Computed values

(1 0 1) Nb<sub>4</sub>GaSb<sub>2</sub> surface (I4/mcm), 6.7 Å thick layer by r2SCAN → DOS near E<sub>F</sub> (about ±0.2 eV) 0.809 states/eV per atom
V<sub>2</sub>NAs (P6<sub>3</sub>/mmc) by OFR2 → DOS near E<sub>F</sub> (about ±0.2 eV) 0.794 states/eV per atom
CaPtCuGa2 (P4/nmm), (100) surface, 6.4 Å film by PBEsol (remark: doubtful) → DOS near E<sub>F</sub> (about ±0.2 eV) 0.386 states/eV per atom
Sr2CuGa (R3m), (11-20) surface, 4.3 Å film by r2SCAN → DOS near E<sub>F</sub> (about ±0.2 eV) 1.010 states/eV per atom
(1 0 0) TiRuAgAl surface (I-4m2), 5.6 Å thick layer by HSE06 → DOS near E<sub>F</sub> (about ±0.2 eV) 0.421 states/eV per atom
(1 1 0) FeIrCo<sub>4</sub> surface (Pmmm), 4.1 Å thick layer by PBEsol (remark: not the ground state) → DOS near E<sub>F</sub> (about ±0.2 eV) 1.283 states/eV per atom, spin polarization near the Fermi level -13.66 %, highest spin moment of any atom 2.632 μ_B
AgCu2Al (P4mm), (110) surface, 8.7 Å film by PBEsol → DOS near E<sub>F</sub> (about ±0.2 eV) 0.371 states/eV per atom
(1 0 0) AgSnBi surface (I4mm), 6.7 Å thick layer by PBEsol (remark: doubtful) → DOS near E<sub>F</sub> (about ±0.2 eV) 0.478 states/eV per atom
(0 1 0) Ca<sub>2</sub>NiCuSn<sub>4</sub> surface (Amm2), 4.4 Å thick layer by PBEsol → DOS near E<sub>F</sub> (about ±0.2 eV) 0.581 states/eV per atom
SrNiAs<sub>2</sub> (Cmcm) by rMS-RPBEl (remark: doubtful) → DOS near E<sub>F</sub> (about ±0.2 eV) 0.327 states/eV per atom
MgCu4P2 (P42/mnm), (001) surface, 7.4 Å film by HSE06 → DOS near E<sub>F</sub> (about ±0.2 eV) 0.304 states/eV per atom
Au2Cu3 (R-3m), (0001) surface, 14.3 Å film by HSE12 → DOS near E<sub>F</sub> (about ±0.2 eV) 0.232 states/eV per atom